Calculated properties

compound, space group, system, method, remark, result
zinc silicon nitride (ZnSiN2), R3m, "biaxial ε_∥ = -2%, (0001) plane", optB88-vdW, -, strain energy per atom 10.31 meV atom⁻¹; average in-plane stress (σ_xx + σ_yy)/2 (tensile > 0) -8.037 GPa
IrCo2, P3m1, "biaxial ε_∥ = -3%, (0001) plane", PET-OMat-S (machine-learned potential), -, strain energy per atom 33.55 meV atom⁻¹; average in-plane stress (σ_xx + σ_yy)/2 (tensile > 0) -15.93 GPa
potassium metaantimonate (KSbO3), Pnma, "biaxial ε_∥ = -2.4%, (100) plane", DFT-PBEsol, -, strain energy per atom 16.50 meV atom⁻¹; average in-plane stress (σ_xx + σ_yy)/2 (tensile > 0) -8.930 GPa
LiMn2O3, C2/c, "biaxial ε_∥ = +3%, (100) plane", DFT-PBEsol, not the ground state; doubtful, strain energy per atom 14.34 meV atom⁻¹
V4CN3, Pm-3m, -2.4% axial strain in the [001] direction, PET-OMat-S (machine-learned potential), -, strain energy per atom 9.229 meV atom⁻¹; σ_uniaxial (tensile > 0) -14.33 GPa
NiAg2Cu4, I4mm, "biaxial ε_∥ = -3%, (001) plane", EAM (force field), -, strain energy per atom 4.408 meV atom⁻¹; average in-plane stress (σ_xx + σ_yy)/2 (tensile > 0) -1.983 GPa
wurtzite SiGe, P63mc, "-4.5% [11-20] uniaxial strain, lateral dimensions fixed", GFN1-xTB (tight binding), -, strain energy per atom 21.69 meV atom⁻¹; σ_uniaxial (tensile > 0) -6.982 GPa
ZB indium monoarsenide, -, "biaxial ε_∥ = +2.25%, (110) plane", SevenNet-l3i5 (machine-learned potential), -, strain energy per atom 8.091 meV atom⁻¹; average in-plane stress (σ_xx + σ_yy)/2 (tensile > 0) 1.933 GPa
Ta2AsP, Imm2, -3% biaxial strain in the (001) plane, PET-OMat-S (machine-learned potential), -, strain energy per atom 34.00 meV atom⁻¹; average in-plane stress (σ_xx + σ_yy)/2 (tensile > 0) -10.93 GPa
Ti4AgCu3, Amm2, "(001) plane strained biaxially by +2%, remaining dimensions unchanged", PET-MAD-S 1.6 (machine-learned potential), -, strain energy per atom 9.632 meV atom⁻¹; average in-plane stress (σ_xx + σ_yy)/2 (tensile > 0) 5.022 GPa
MgH4ZnO4, P2/m, "(100) plane strained biaxially by +2.4%, remaining dimensions unchanged", MACE-MPA-0+D3(BJ) (machine-learned potential), -, strain energy per atom 5.746 meV atom⁻¹; average in-plane stress (σ_xx + σ_yy)/2 (tensile > 0) 4.494 GPa
3C-carborundum, -, +2.4% axial strain in the [110] direction, MACE-MPA-0 (machine-learned potential), -, strain energy per atom 7.339 meV atom⁻¹; σ_uniaxial (tensile > 0) 9.238 GPa
InGaAl2P4, Pm, shear strain of +4.5% between the [001] and [100] directions, DFT-PBE, -, strain energy per atom 4.936 meV atom⁻¹; shear stress 1.587 GPa
lanthanum gallium oxide (LaGaO3), Imma, +1.5% axial strain in the [001] direction, PBE+D3, -, strain energy per atom 2.114 meV atom⁻¹; σ_uniaxial (tensile > 0) 3.753 GPa
c-boron nitride, -, "biaxial ε_∥ = -0.8%, (001) plane", DFT-r2SCAN, -, strain energy per atom 2.336 meV atom⁻¹; average in-plane stress (σ_xx + σ_yy)/2 (tensile > 0) -7.624 GPa
SbFeO3, R3m, +0.75% uniaxial strain along [0001], SevenNet-l3i5 (machine-learned potential), -, strain energy per atom 0.239 meV atom⁻¹; σ_uniaxial (tensile > 0) 0.746 GPa